DFT results

single Rh-for-Si substitution 2.5 Å under the mixed Ni–Si termination of NiSi(111), axes chosen so that b < a < c / RPBE on rescaled rev-vdW-DF2 geometries (remark: the same calculation in rev-vdW-DF2 missed its lab check on pure metals) / substitutional formation energy E_form (Rh supplied by solid rhodium, Si removed to solid silicon) 1.10 eV / segregation energy relative to the equivalent site 4.9 Å below the surface (negative if this site is favored) -0.40 eV
one Sc_Si substitutional defect at 0.3 Å depth under the C49-TiSi₂(021) surface with Si termination, axis setting a < c < b / r2SCAN+rVV10 on rescaled rev-vdW-DF2 geometries (remark: the same calculation in rev-vdW-DF2 missed its lab check on pure metals; the real surface would probably be partly covered by its own adatoms) / substitutional formation energy E_form (Sc supplied by solid scandium, Si removed to solid silicon) -0.39 eV / segregation energy relative to the equivalent site 5.1 Å below the surface (negative if this site is favored) -1.83 eV
substitutional Ir at the Nb site 1.2 Å below the Si-terminated NbSi₂(10-12) surface / RPBE on rescaled rev-vdW-DF2 geometries (remark: the same calculation in rev-vdW-DF2 missed its lab check on pure metals) / substitutional formation energy E_form (Ir supplied by solid iridium, Nb removed to solid niobium) 0.02 eV / segregation energy relative to the equivalent site 4.1 Å below the surface (negative if this site is favored) -0.95 eV
Hf substituted for one N atom 2.1 Å below the TiN(100) surface, off-site relaxation of Hf / BEEF-vdW on rescaled rev-vdW-DF2 geometries (remark: the same calculation in rev-vdW-DF2 missed its lab check on pure metals; metastable, as a structure with a displaced host atom lies over 1 eV lower) / substitutional formation energy of Hf on the N site relative to bulk Hf and NH₃(g) − 3/2 H₂ 11.31 eV / segregation energy relative to the equivalent site 4.3 Å below the surface (negative if this site is favored) 0.43 eV
substitutional Mg at the Si site 0.4 Å below the Sc-terminated ScSi(010) surface, cell axes ordered c < a < b / RPBE on rescaled rev-vdW-DF2 geometries (remark: the same calculation in rev-vdW-DF2 missed its lab check on pure metals) / substitutional formation energy E_form (Mg supplied by solid magnesium, Si removed to solid silicon) 1.72 eV / segregation energy relative to the equivalent site 5.4 Å below the surface (negative if this site is favored) -0.57 eV
substitutional Rh at the Pt site 4.0 Å below the Si-terminated PtSi(011) surface, axes chosen so that b < a < c / r2SCAN+rVV10 on rescaled rev-vdW-DF2 geometries (remark: the same calculation in rev-vdW-DF2 missed its lab check on pure metals) / substitutional formation energy E_form (Rh supplied by solid rhodium, Pt removed to solid platinum) -0.57 eV
V on W's site in amorphous W50Si20N30, mean over sites / RPBE on r2SCAN geometries (remark: not checked against measurements; a learned potential made the glass) / substitutional defect formation energy (bulk V and bulk W reservoirs) -1.08 eV
single Sc-for-Ti substitution 0.4 Å under the mixed Si–Ti termination of TiSi(210), setting with a > c > b / r2SCAN+rVV10 on rescaled rev-vdW-DF2 geometries (remark: the same calculation in rev-vdW-DF2 missed its lab check on pure metals) / substitutional formation energy E_form (Sc supplied by solid scandium, Ti removed to solid titanium) -0.28 eV / segregation energy relative to the equivalent site 5.1 Å below the surface (negative if this site is favored) -0.54 eV
Pt at an W site in a-W₄N, mean value over the sites sampled / DFT (r2SCAN) (remark: not checked against measurements; a learned potential made the glass) / substitutional defect formation energy (bulk Pt and bulk W reservoirs) -0.34 eV
Zn at an Ti site in a-Ru₅₀Ti₅₀, mean value over the sites sampled / PBEsol on r2SCAN geometries (remark: not checked against measurements; a learned potential made the glass; only 1 site gave a value) / substitutional defect formation energy (bulk Zn and bulk Ti reservoirs) 0.65 eV
Ag in place of one Si atom 2.6 Å below the Si/Ti-terminated Ti5Si3(0001) surface / RPBE on rescaled rev-vdW-DF2 geometries (remark: the same calculation in rev-vdW-DF2 missed its lab check on pure metals) / substitutional formation energy E_form (Ag supplied by solid silver, Si removed to solid silicon) 2.66 eV / segregation energy relative to the equivalent site 5.1 Å below the surface (negative if this site is favored) -0.17 eV
Sc in place of one Si atom 4.2 Å below the Si-terminated TaSi2(10-12) surface / r2SCAN+rVV10 on rescaled rev-vdW-DF2 geometries (remark: the same calculation in rev-vdW-DF2 missed its lab check on pure metals) / substitutional formation energy E_form (Sc supplied by solid scandium, Si removed to solid silicon) 1.40 eV